Relaxed structures from a DFT study of S on P's site at the In core of the 90° Shockley partial in InP (F-43m)

They can include metastable forms and reference structures, such as a clean host or a free molecule. Learned potentials proposed many of the starting structures, and made any amorphous part.

The defect in the dipole's cell (In288P287S, charge +3), relaxed in r2SCAN:
576
Lattice="20.4103 -20.5032 0.021 22.9027 20.5032 -0.0398 0 0 16.707" pbc="T T T"
P 11.42 -10.675 0.016
In 28.281 -9.815 0.002
P 21.139 -7.261 0.006
P 28.306 -7.265 0.007
In 8.953 -6.412 0.006
In 16.338 -6.402 0.004
In 23.548 -6.396 0.004
In 30.705 -6.425 0.026
P 30.784 -3.862 0.011
P 37.696 -3.929 -0.004
P 8.865 -3.834 0.008
P 16.481 -3.844 0.006
P 23.694 -3.837 0.001
In 18.932 -2.987 0.008
In 26.102 -2.958 -0.006
P 19.328 -0.449 0.025
In 21.747 0.44 -0.006
In 8.224 0.457 0.001
P 36.882 2.934 -0.011
P 22.064 2.987 -0.002
In 17.384 3.902 -0.001
In 24.486 3.861 -0.009
P 17.438 6.441 0.009
P 24.596 6.416 -0.004
P 31.884 6.355 0.035
In 34.308 7.241 -0.012
In 19.834 7.28 -0.003
In 27.018 7.256 -0.002
P 12.65 9.802 -0.012
P 19.84 9.83 0.004
P 27.052 9.82 -0.009
In 15.047 10.636 0.034
In 22.236 10.686 -0.011
In 29.471 10.663 0.002
P 22.18 13.245 -0.019
P 29.439 13.234 -0.023
In 17.394 14.028 -0.005
In 24.581 14.088 -0.027
In 31.867 3.774 0.11
P 15.008 13.181 0.089
In 14.572 0.589 0.202
In 33.188 -3.085 0.289
P 33.939 -0.614 0.9
In 12.04 0.649 1.398
P 36.013 -0.63 1.737
In 12.671 -6.297 2.045
P 12.736 -3.695 1.965
P 30.05 -0.498 2.006
In 25.382 0.445 1.995
In 40.854 0.448 2.03
P 11.444 3.071 1.972
In 6.752 3.905 1.994
In 13.813 3.979 2.04
In 9.077 7.283 2.041
In 23.224 17.505 2.042
P 22.862 20.056 2.033
P 17.629 -17.508 2.082
In 20.031 -16.643 2.087
P 19.914 -14.093 2.088
P 27.094 -14.066 2.067
In 15.028 -13.27 2.094
In 22.312 -13.23 2.087
P 15.038 -10.688 2.092
P 22.287 -10.679 2.088
P 29.455 -10.685 2.086
In 31.863 -9.889 2.09
In 10.216 -9.787 2.109
In 17.464 -9.827 2.095
In 24.685 -9.815 2.088
P 31.846 -7.356 2.095
P 17.519 -7.259 2.104
P 24.723 -7.265 2.089
P 10.236 -7.192 2.093
In 19.947 -6.406 2.097
In 27.123 -6.418 2.089
P 5.199 -3.857 2.096
P 27.228 -3.862 2.079
P 20.099 -3.846 2.105
In 36.516 -3.143 2.1
In 7.623 -3.032 2.129
In 22.526 -2.969 2.086
In 29.624 -3.038 2.095
In 15.279 -2.949 2.073
P 7.109 -0.481 2.068
P 22.936 -0.429 2.067
In 4.655 0.446 2.063
In 18.233 0.431 2.14
P 4.395 2.989 2.06
P 18.49 2.981 2.094
P 25.705 2.991 2.066
In 35.544 3.716 2.075
In 28.162 3.819 2.073
In 20.894 3.851 2.09
P 35.509 6.314 2.064
P 20.998 6.406 2.089
P 28.241 6.387 2.08
P 13.845 6.498 2.082
In 30.676 7.226 2.128
In 16.258 7.279 2.097
In 23.401 7.271 2.085
P 16.248 9.818 2.118
P 23.43 9.83 2.081
P 30.706 9.812 2.091
In 18.641 10.667 2.094
In 25.84 10.676 2.079
P 18.588 13.217 2.093
P 25.799 13.24 2.066
In 20.972 14.084 2.073
In 28.212 14.078 2.07
P 20.841 16.641 2.052
In 34.227 -6.534 2.224
P 15.83 -0.445 2.169
P 33.035 2.882 2.248
P 34.168 -3.998 2.411
In 32.354 0.414 2.649
P 12.04 -0.345 3.914
P 39.574 -0.438 4.047
In 28.828 0.426 4.039
In 37.086 0.427 3.985
In 11.596 -2.886 4.117
P 26.441 -0.44 4.133
In 1.135 0.437 4.148
P 14.895 2.991 4.13
P 36.853 2.969 4.144
P 7.936 3.143 4.135
In 39.288 3.839 4.123
In 10.364 3.922 4.087
P 10.266 6.455 4.135
P 24.438 16.64 4.135
In 19.64 17.525 4.129
P 21.235 -17.519 4.171
In 23.618 -16.642 4.175
P 16.277 -14.105 4.175
P 23.508 -14.098 4.174
In 18.694 -13.245 4.174
In 25.895 -13.238 4.165
P 11.422 -10.688 4.191
P 18.678 -10.687 4.177
P 25.859 -10.695 4.173
In 28.254 -9.863 4.173
In 13.834 -9.778 4.17
In 21.089 -9.827 4.176
P 21.142 -7.271 4.178
P 28.251 -7.327 4.178
P 13.863 -7.186 4.153
In 30.663 -6.587 4.19
In 16.318 -6.375 4.188
In 23.547 -6.402 4.175
In 9.022 -6.304 4.185
P 30.642 -4.067 4.168
P 37.707 -3.903 4.202
P 16.43 -3.808 4.2
P 23.688 -3.848 4.171
P 9.052 -3.684 4.177
In 3.933 -3.014 4.178
In 18.904 -2.972 4.187
In 26.093 -2.985 4.165
P 3.557 -0.46 4.162
P 19.336 -0.437 4.247
In 14.593 0.435 4.2
In 21.778 0.436 4.182
In 7.831 0.667 4.154
P 29.356 2.945 4.183
P 22.078 2.985 4.171
In 17.311 3.837 4.172
In 24.501 3.852 4.157
P 31.879 6.346 4.24
P 17.403 6.393 4.186
P 24.611 6.414 4.166
In 19.805 7.25 4.176
In 34.309 7.225 4.159
In 12.661 7.305 4.171
In 27.031 7.267 4.165
P 12.641 9.835 4.178
P 19.827 9.805 4.178
P 27.074 9.838 4.162
In 15.055 10.621 4.214
In 22.223 10.671 4.17
In 29.496 10.703 4.172
P 22.174 13.231 4.161
P 29.499 13.29 4.153
In 17.396 14.045 4.188
In 24.573 14.08 4.154
In 31.85 3.766 4.331
P 15.027 13.157 4.266
In 32.928 -3.122 4.49
P 32.253 -0.634 5.128
P 30.174 -0.631 5.95
P 36.129 -0.501 6.132
In 40.819 0.436 6.137
In 11.382 0.645 6.114
In 29.585 -3.124 6.241
In 7.641 -3.006 6.24
In 25.352 0.458 6.248
P 4.406 2.986 6.235
P 11.459 3.133 6.242
In 28.127 3.849 6.244
In 9.079 7.293 6.228
P 25.806 13.24 6.239
In 20.974 14.093 6.246
In 28.219 14.086 6.236
P 20.837 16.652 6.22
In 23.221 17.516 6.219
P 22.857 20.067 6.18
P 17.606 -17.516 6.254
In 20.016 -16.655 6.256
P 19.904 -14.101 6.264
P 27.095 -14.051 6.263
In 15.071 -13.225 6.264
In 22.305 -13.24 6.263
P 15.054 -10.657 6.255
P 22.279 -10.687 6.266
P 29.457 -10.674 6.262
In 31.861 -9.863 6.293
In 10.217 -9.792 6.279
In 17.48 -9.818 6.264
In 24.676 -9.824 6.259
P 17.533 -7.257 6.261
P 24.71 -7.274 6.265
P 31.848 -7.329 6.302
P 10.233 -7.198 6.275
In 19.958 -6.406 6.265
In 27.111 -6.445 6.268
In 12.672 -6.322 6.262
P 20.107 -3.851 6.261
P 27.192 -3.894 6.265
P 5.215 -3.848 6.254
P 12.737 -3.723 6.265
In 22.532 -2.977 6.261
In 36.51 -3.048 6.274
In 15.251 -2.917 6.305
P 7.146 -0.448 6.276
P 22.941 -0.439 6.265
In 4.685 0.439 6.253
In 18.086 0.44 6.307
P 18.473 2.979 6.263
P 25.686 3.001 6.256
In 20.889 3.842 6.254
In 35.639 3.841 6.275
In 6.755 3.922 6.274
In 13.894 3.928 6.255
P 20.997 6.401 6.262
P 28.231 6.409 6.261
P 35.558 6.402 6.25
P 13.845 6.459 6.252
In 16.252 7.271 6.279
In 23.404 7.264 6.253
In 30.662 7.251 6.305
P 16.247 9.811 6.302
P 23.434 9.826 6.255
P 30.701 9.828 6.267
In 18.643 10.656 6.267
In 25.845 10.673 6.25
P 18.596 13.204 6.266
In 34.241 -6.523 6.37
P 15.592 -0.366 6.401
P 33.221 2.939 6.429
P 34.194 -3.982 6.486
In 33.847 0.463 6.819
P 10.552 -0.5 8.184
In 29.125 0.435 8.192
In 37.366 0.404 8.164
P 21.231 -17.52 8.339
In 23.614 -16.644 8.342
P 23.516 -14.093 8.346
In 25.893 -13.188 8.342
P 25.878 -10.647 8.347
In 28.281 -9.809 8.347
P 13.895 -7.233 8.329
P 16.484 -3.842 8.346
In 3.967 -2.996 8.348
In 11.303 -2.997 8.288
In 26.102 -2.958 8.346
P 39.756 -0.453 8.271
P 19.335 -0.447 8.341
P 26.636 -0.431 8.263
In 1.138 0.434 8.316
In 21.752 0.442 8.329
P 36.883 2.936 8.342
P 7.949 3.033 8.332
P 22.066 2.988 8.345
P 29.39 2.975 8.311
In 24.487 3.862 8.341
In 39.293 3.854 8.317
P 24.597 6.418 8.348
P 10.265 6.487 8.321
In 34.307 7.241 8.344
In 12.674 7.284 8.348
P 12.655 9.814 8.347
P 27.052 9.821 8.345
In 22.241 10.693 8.344
P 29.441 13.235 8.333
P 22.187 13.252 8.335
In 17.397 14.031 8.35
In 24.589 14.098 8.327
P 24.463 16.66 8.305
In 19.642 17.494 8.317
P 16.282 -14.091 8.357
In 18.698 -13.235 8.356
P 11.419 -10.675 8.374
P 18.677 -10.676 8.357
In 13.844 -9.809 8.351
In 21.089 -9.819 8.355
P 21.139 -7.261 8.359
P 28.306 -7.26 8.357
In 8.952 -6.404 8.366
In 16.338 -6.401 8.351
In 23.549 -6.396 8.356
In 30.706 -6.424 8.379
P 30.784 -3.86 8.364
P 37.698 -3.926 8.351
P 8.865 -3.835 8.362
P 23.695 -3.837 8.353
In 18.935 -2.985 8.354
P 3.594 -0.443 8.364
In 8.205 0.496 8.411
P 15.016 3.115 8.362
In 17.398 3.914 8.365
In 10.302 3.965 8.358
P 31.884 6.355 8.39
P 17.446 6.452 8.366
In 19.842 7.288 8.354
In 27.019 7.257 8.352
P 19.845 9.837 8.359
In 15.053 10.643 8.392
In 29.471 10.665 8.357
P 15.011 13.187 8.445
In 31.867 3.774 8.464
In 33.188 -3.084 8.642
In 14.558 0.608 8.571
P 33.937 -0.613 9.253
In 12.087 0.612 9.896
P 36.012 -0.628 10.09
P 12.771 -3.74 10.308
In 25.38 0.445 10.346
P 17.633 -17.506 10.433
In 20.037 -16.643 10.432
P 19.917 -14.092 10.438
P 27.086 -14.039 10.419
In 15.03 -13.269 10.447
In 22.316 -13.231 10.435
P 15.039 -10.688 10.445
P 22.288 -10.679 10.439
P 29.452 -10.657 10.438
In 31.865 -9.881 10.45
In 17.465 -9.825 10.447
In 24.685 -9.813 10.44
P 24.723 -7.262 10.442
In 19.947 -6.403 10.448
In 27.122 -6.415 10.44
In 12.683 -6.326 10.394
P 27.227 -3.86 10.432
P 5.226 -3.831 10.445
In 22.525 -2.967 10.437
In 29.623 -3.036 10.448
In 15.301 -2.937 10.42
P 30.047 -0.497 10.361
P 22.933 -0.426 10.412
In 4.778 0.459 10.449
In 40.867 0.45 10.375
P 4.39 2.992 10.408
P 11.439 3.048 10.404
P 18.514 2.985 10.448
P 25.706 2.991 10.417
In 35.545 3.716 10.429
In 28.162 3.82 10.426
In 6.737 3.932 10.394
In 20.91 3.858 10.443
In 13.805 3.967 10.422
P 35.51 6.314 10.418
P 21.008 6.413 10.443
P 28.242 6.389 10.434
P 13.85 6.491 10.448
In 9.063 7.317 10.4
In 23.409 7.279 10.439
P 23.438 9.839 10.435
P 30.706 9.814 10.446
In 18.644 10.669 10.449
In 25.848 10.688 10.432
P 18.591 13.22 10.447
P 25.813 13.254 10.42
In 20.976 14.087 10.426
In 28.226 14.104 10.422
P 20.846 16.645 10.405
In 23.229 17.509 10.391
P 22.879 20.061 10.366
In 10.215 -9.782 10.468
P 17.519 -7.256 10.453
P 31.848 -7.349 10.451
P 10.237 -7.186 10.453
P 20.097 -3.842 10.454
In 36.517 -3.14 10.454
In 7.638 -2.94 10.468
P 15.899 -0.442 10.483
In 18.281 0.433 10.468
In 30.676 7.228 10.483
In 16.26 7.279 10.455
P 16.251 9.819 10.474
In 34.229 -6.53 10.579
P 7.224 -0.392 10.576
P 33.035 2.882 10.602
P 34.168 -3.994 10.765
In 32.352 0.414 11.003
P 12.335 -0.43 12.25
In 37.088 0.428 12.335
P 39.576 -0.437 12.389
In 28.824 0.426 12.393
P 21.228 -17.517 12.524
In 23.609 -16.637 12.514
P 16.279 -14.102 12.529
P 23.506 -14.093 12.526
In 18.696 -13.243 12.525
In 25.894 -13.227 12.522
P 11.424 -10.688 12.544
P 18.679 -10.684 12.529
P 25.855 -10.685 12.529
In 28.249 -9.85 12.528
In 13.838 -9.782 12.527
In 21.091 -9.826 12.528
P 21.14 -7.269 12.531
P 28.25 -7.317 12.532
P 13.868 -7.193 12.514
In 30.663 -6.583 12.544
In 16.319 -6.373 12.54
In 23.547 -6.401 12.529
In 9.03 -6.265 12.54
P 30.642 -4.063 12.521
P 23.685 -3.845 12.526
P 9.073 -3.628 12.525
In 3.936 -3.004 12.512
In 18.908 -2.967 12.54
In 26.091 -2.985 12.519
In 11.66 -2.898 12.456
P 3.56 -0.454 12.49
P 26.435 -0.438 12.488
In 1.134 0.44 12.486
In 21.79 0.438 12.535
P 29.355 2.945 12.537
P 14.934 2.978 12.484
P 22.088 2.988 12.525
P 36.856 2.97 12.496
P 7.873 3.094 12.479
In 17.328 3.843 12.526
In 39.291 3.841 12.474
In 24.508 3.856 12.511
In 10.259 3.968 12.481
P 17.413 6.396 12.541
P 24.616 6.419 12.52
P 10.258 6.496 12.48
In 34.31 7.225 12.513
In 12.66 7.304 12.532
In 19.812 7.255 12.53
In 27.036 7.274 12.519
P 12.644 9.837 12.534
P 19.831 9.809 12.532
P 27.08 9.846 12.515
In 22.227 10.676 12.524
In 29.502 10.715 12.525
P 22.178 13.235 12.514
P 29.511 13.307 12.505
In 17.397 14.047 12.541
In 24.577 14.085 12.504
P 24.442 16.646 12.487
In 19.641 17.526 12.48
P 37.708 -3.902 12.555
P 16.436 -3.806 12.552
P 19.353 -0.434 12.596
In 14.738 0.414 12.57
In 8.424 0.588 12.648
P 31.88 6.346 12.594
In 15.056 10.623 12.569
P 15.029 13.159 12.62
In 31.85 3.766 12.685
In 32.927 -3.119 12.844
P 32.251 -0.632 13.482
In 10.866 0.597 14.024
P 30.172 -0.63 14.304
P 36.13 -0.5 14.483
In 40.809 0.436 14.483
P 11.431 3.041 14.529
P 22.844 20.066 14.516
P 17.603 -17.516 14.608
In 20.012 -16.652 14.609
P 19.902 -14.099 14.618
P 27.087 -14.05 14.621
In 15.072 -13.224 14.619
In 22.304 -13.238 14.616
P 15.055 -10.655 14.614
P 22.279 -10.685 14.621
P 29.452 -10.661 14.617
In 31.859 -9.861 14.645
In 10.218 -9.788 14.629
In 17.481 -9.815 14.617
In 24.676 -9.823 14.618
P 17.531 -7.254 14.616
P 24.709 -7.273 14.622
P 10.235 -7.191 14.623
In 19.956 -6.403 14.62
In 27.11 -6.444 14.626
In 12.677 -6.32 14.622
P 27.191 -3.893 14.62
P 5.205 -3.837 14.601
P 20.104 -3.847 14.62
P 12.748 -3.727 14.633
In 29.584 -3.123 14.595
In 7.633 -3.048 14.596
In 22.53 -2.975 14.618
In 36.51 -3.047 14.626
S 6.958 -0.46 14.649
P 22.935 -0.436 14.63
In 4.548 0.483 14.608
In 25.348 0.459 14.607
P 4.385 3.018 14.596
P 18.488 2.979 14.617
P 25.686 3.002 14.612
In 20.898 3.844 14.609
In 28.127 3.85 14.599
In 35.641 3.84 14.627
In 6.752 3.921 14.574
In 13.832 3.867 14.579
P 13.836 6.416 14.598
P 21.002 6.403 14.616
P 28.232 6.41 14.615
P 35.56 6.401 14.603
In 9.066 7.308 14.574
In 16.236 7.253 14.628
In 23.408 7.267 14.606
P 23.437 9.829 14.608
P 30.702 9.831 14.619
In 18.637 10.649 14.62
In 25.848 10.677 14.603
P 18.593 13.199 14.619
P 25.808 13.245 14.591
In 20.971 14.089 14.598
In 28.222 14.087 14.585
P 20.834 16.649 14.573
In 23.217 17.515 14.569
P 31.848 -7.327 14.655
In 34.24 -6.522 14.723
In 15.26 -2.925 14.663
In 18.132 0.437 14.674
In 30.663 7.253 14.658
P 16.242 9.797 14.654
P 34.194 -3.98 14.839
P 15.663 -0.387 14.785
P 33.222 2.939 14.782
In 33.848 0.463 15.172
P 10.547 -0.464 16.36
In 29.125 0.435 16.546
In 37.365 0.403 16.518
In 11.29 -2.94 16.622
P 39.756 -0.454 16.624
P 26.636 -0.431 16.619
P 7.933 2.988 16.638
In 10.291 3.937 16.604
P 21.219 -17.518 16.699
In 23.6 -16.633 16.707
P 16.281 -14.092 16.712
P 23.511 -14.086 16.706
In 18.697 -13.235 16.71
In 25.894 -13.195 16.699
P 18.676 -10.675 16.711
P 25.878 -10.653 16.707
In 13.842 -9.802 16.709
In 21.089 -9.819 16.71
P 13.891 -7.223 16.695
In 3.953 -3.014 16.704
P 3.512 -0.468 16.702
In 1.073 0.433 16.674
P 29.391 2.975 16.665
P 14.999 3.098 16.693
In 39.291 3.853 16.672
P 10.254 6.465 16.653
In 12.664 7.268 16.678
P 24.45 16.649 16.658
In 19.64 17.492 16.67
